Calculated properties

| Crystal | System | Method | Remark | Result |
|---|---|---|---|---|
| amorphous InGaZnO4 (cooled at 270 K/ps) | O atom (neighbours Ga at 1.94 Å (which has 3 O), In at 2.11 Å (5 O), In at 2.20 Å (5 O), In at 2.28 Å (6 O); 3.57 Å from the defect) at an O vacancy holding one H (charge 0; as H on metal; the missing O was bonded to 2 In and 1 Ga; nearest metals Ga at 1.9 Å, In at 2.3 Å, Zn at 2.7 Å, In at 2.7 Å and In at 3.6 Å) | HSE06 on r²SCAN geometries | a learned potential made the glass; it may ionize in a larger cell; this form is never the stable one in HSE06 | net s spin on the atom (in its PAW sphere) 0.009 electrons; net p spin on the atom (in its PAW sphere) 0.041 electrons |
| amorphous In-Ga-Zn-O (In:Ga:Zn = 1:3:6) | Zn atom (neighbours O at 1.95, 1.96 and 2.20 Å; H at 1.56 Å; nearest metal Zn at 2.73 Å; 1.56 Å from the defect) at an O vacancy holding one H (charge 0; as H on metal; the missing O was bonded to 1 Ga and 3 Zn; nearest metals Zn at 1.5 Å, Zn at 1.9 Å, Zn at 2.3 Å, Ga at 2.5 Å and In at 3.6 Å) | HSE06 on r²SCAN geometries | a learned potential made the glass; it may ionize in a larger cell; this form is never the stable one in HSE06 | net s spin on the atom (in its PAW sphere) 0.016 electrons; net p spin on the atom (in its PAW sphere) 0.011 electrons; net d spin on the atom (in its PAW sphere) 0.002 electrons |